Q: What does GGA-PBEsol give for monoclinic Cu2ZnY2S5 in Cm, No. 8?
A: The mean bond length between the Y site and its 4 nearest neighbours is 2.622 Å.

Task: estimate the GGA-PBEsol result for monoclinic Y2ZnSnN4 in Pm, No. 6.
Answer: mean bond length between the Y site and its 4 nearest neighbours 2.279 Å